Simulation summary

rev-vdW-DF2 run on α-cristobalite SiO2(101) surface with 4.9 single silanol groups per nm², band of the bend of OH bonded to Hf and Si (one mode per cell) at the reacting site before the step O-HfCl3* + H2O2 → O-HfCl2(OOH)* + HCl (earlier: HfCl4 binds at O-H and loses Cl as HCl), cell covering 1.6 square nanometres (remark: such values missed their lab check in r2SCAN+rVV10) finished: harmonic wavenumber = 1124 cm-1
r²SCAN+rVV10 run on β-phase Si3N4 (0001) surface with areal densities of 6.0 NH2/nm² and 6.0 NH/nm², band of the bend of NH bonded to two Si (the higher in wavenumber of 2 such; one mode per cell) at the reacting site after the step Ru(dmbd)(CO)3 → Ru(dmbd)(CO)2* + CO (dmbd = 2,3-dimethylbutadiene), cell covering 1.5 square nanometres (remark: such values missed their lab check in r2SCAN+rVV10; the product may have lower forms) finished: harmonic wavenumber = 1197 cm-1, harmonic wavenumber after deuteration (H → D) = 1013 cm-1